First-principles data

compound, space group, system, functional, remark, result
"Mo-on-Mo(110) thermal ALD (precursor: Mo(C3H5)(C5H5)(CO)2, first co-reactant: O₂, second co-reactant: CH₃OH)", -, "doses: 10 Pa for 2 s then 100 Pa for 10 s then 100 Pa for 10 s, with 5 s purges", a mean-field microkinetic model on r2SCAN+rVV10//rev-vdW-DF2 (worse than guessing on published processes), "this model missed its lab check; the precursor already loosens a ligand as it lands; the model has no sink for the precursor's carbon, so any that stays limits growth; saturation is unsure, as dense layers rebuild the surface; no growth of Mo; that may be false, as this functional puts deposition too far uphill", net growth per cycle (GPC) of Mo at 400 °C 0.10 atoms/nm²
diamond (C), -, "divacancy (V2) (VC–VC), 0 charge state, S = 1, near-C2 symmetry", HSE06, such values missed their lab check; the ground state is unsure; may be spin-contaminated; not corrected for spin contamination, spin-spin contribution to the zero-field splitting D 5105 MHz; magnitude of the spin-spin contribution to the fine-structure parameter E 350 MHz
exchange reaction AlCl₃(g) + SiH₂I₂(g) → AlCl₂I(g) + SiH₂ClI(g), -, -, r2SCAN-D4//ωB97X-D3(BJ), not checked against measurements, 298 K reaction enthalpy -0.5 kJ mol⁻¹
amorphous-like RuO₂ layer on Ru(0001) with 3.8 surface OH per nm² (modelling Ru's native oxide), -, "reaction MoCl5 → MoCl4* + Cl* at a full inhibitor layer of acetic acid (bound by AcOH + OH* → C2H3O2* + H2O; 3.8 per nm²), A = 1.57 nm², P = 10 Pa", transition-state theory on optB88-vdW//r2SCAN+rVV10, "not checked against measurements; its electronic state is in doubt; one patch of a glass that a learned potential made; other bonds change too; the product can fall back, so it assumes a further step that takes 1 s; with estimated vibrations", "log₁₀ of the net reaction rate per surface site (s⁻¹) at 250 °C, side reactions ignored 1.8; log₁₀ of the net reaction rate per surface site (s⁻¹) at 400 °C, side reactions ignored -1.9; log₁₀ of the net reaction rate per surface site (s⁻¹) at 550 °C, side reactions ignored -4.2"
otherwise adsorbate-free GaAs(110) surface, -, "reaction CH3* + H* → CH4(g) (recombinative desorption) at two top atoms that surface each other across a trough (Ga-CH3 and As-H), 1.35 nm² supercell", transition-state theory on r2SCAN+rVV10, this method missed its lab check on barriers, log10 of the rate constant in s⁻¹ at 400 °C 4.5; log10 of the rate constant in s⁻¹ at 550 °C 6.0; log10 of the rate constant in s⁻¹ at 700 °C 7.0
gas-phase dissociation GaMe2(acac)⁺ → GaMe(acac) + CH3⁺, -, acac: acetylacetonato, ωB97M-V//ωB97X-D3(BJ), not checked against measurements, fragmentation energy at 0 K 4.93 eV
beta-Si₃N₄, No. 176, "substitutional hafnium on the silicon site (HfSi), M_tot = 1 μ_B at q = -1, M_tot = 0 μ_B at q = -2", HSE06, such values missed their lab check, "Franck–Condon relaxation energy in charge state -1 after a vertical transition from charge state -2 1.62 eV; Huang–Rhys factor for lattice relaxation after the charge-state change -2 → -1, evaluated in charge state -1 33; effective phonon energy at charge -1, -1/-2 configuration coordinate 46 meV; Franck–Condon relaxation energy in charge state -2 after a vertical transition from charge state -1 1.21 eV; Huang–Rhys factor for lattice relaxation after the charge-state change -1 → -2, evaluated in charge state -2 21; effective phonon energy at charge -2, -1/-2 configuration coordinate 50 meV"
Si₃Ge (P-4m2 phase) in which phosphorus substitutes for 6.25% of the germanium (7.5×10²⁰ P atoms per cubic centimeter), -, "ordered-alloy model without spin-orbit coupling, periodic arrangement of neutral dopant atoms, undoped bulk r2SCAN cell dimensions", r2SCAN, not checked against measurements; the sampled k-points may miss some valleys, height of the Fermi level above the conduction band bottom 0.406 eV